DFT results

hexagonal Be-Re compound Be<sub>2</sub>Re in P6<sub>3</sub>/mmc, (10-10) facet, 7.5 Å thick film; HISS; work function φ 4.7 eV
cubic Sc<sub>6</sub>In<sub>2</sub>O (scandium indium oxide) in Fm-3m, (111) facet, 20.5 Å thick film; r2SCAN+D3(BJ); work function φ 3.9 eV
orthorhombic YRu<sub>2</sub>CP in Cmcm, (100) facet, 3.7 Å thick film; HSE06; work function φ 4.3 eV
tetragonal indium bismuthide (InBi) in P4/nmm, (101) facet, 10.4 Å thick film; HSE06; work function φ 4.0 eV
hexagonal Mg-In compound Mg<sub>4</sub>In<sub>3</sub> in P6<sub>3</sub>/m, (0001) facet, 5.3 Å thick film; r2SCAN; work function φ 4.0 eV
monoclinic SnSeTe in C2/m, (100) facet, 5.8 Å thick film; PBEsol; work function φ 5.4 eV
Ca<sub>4</sub>LaSe<sub>5</sub> (calcium lanthanum selenide), (001)-cut slab, approx. thickness: 15 Å, orientation: {100} (parent cubic basis), substitution: Mg for outermost Ca; PBEsol; work function φ 3.8 eV
monoclinic Hf<sub>3</sub>PtS<sub>4</sub>Te<sub>4</sub> in P2/m, 2D sheet, 1 monolayer; rVV10; work function φ 5.1 eV
Ra2YMoO6 in Fm-3m, (110) surface, 8.9 Å film; PBEsol; work function φ 2.9 eV
TaSn2S6 in C2/m, sheet, 1 layer; LDA (remark: doubtful); work function φ 5.7 eV
cubic Ca-Zn compound CaZn in Pm-3m, (110) facet, 5.1 Å thick film; rev-vdW-DF2; work function φ 3.1 eV
Ti5In4, (110) film, about 7 Å thick, with Al for the outermost In; PBEsol; work function φ 4.3 eV
hexagonal Mg-Ir-Al compound Mg<sub>2</sub>IrAl<sub>3</sub> in P6<sub>3</sub>/mmc, (10-10) facet, 9.1 Å thick film; r2SCAN; work function φ 3.9 eV
Mn-Fe-Co compound Mn<sub>2</sub>Fe<sub>3</sub>Co<sub>2</sub>, (110)-cut slab, thickness ≈ 11 Å, indices referred to the ordered cell, Pt substituted for the outermost Co; WC (remark: doubtful); work function φ 4.8 eV
orthorhombic Ag-Cu-Au-Sn compound AgCuAu<sub>2</sub>Sn<sub>2</sub> in Immm, (001) facet, 20.3 Å thick film; rev-vdW-DF2; work function φ 4.5 eV
NiAu4 in I4/m, (110) surface, 13.4 Å film; r2SCAN; work function φ 5.1 eV
Sr3Pd2Ge4 in C2/m, (110) surface, 7.8 Å film; PBEsol; work function φ 3.5 eV
rhombohedral Hf<sub>2</sub>ZnC (hafnium zinc carbide) in R-3m, (11-20) facet, 6.5 Å thick film; SG4; work function φ 3.2 eV
Au3Cu2 in I4/mmm, (110) surface, 6.0 Å film; PBEsol; work function φ 5.1 eV
monoclinic Pd<sub>5</sub>Ge (palladium germanide) in C2/m, (110) facet, 4.4 Å thick film; PBEsol; work function φ 5.2 eV
tetragonal Hf-Cu-Ga compound Hf<sub>4</sub>CuGa in P4/mcc, (101) facet, 6.1 Å thick film; BEEF-vdW; work function φ 3.9 eV
CeAu4Zn2 in I4/mmm, (100) surface, 10.4 Å film; rVV10; work function φ 4.8 eV
monoclinic PtPdSe<sub>4</sub> (platinum palladium selenide) in C2/m, 2D sheet, number of layers: 2; OFR2; work function φ 4.9 eV
B20 PdGa, (001) facet, 14.6 Å thick film; N12; work function φ 4.1 eV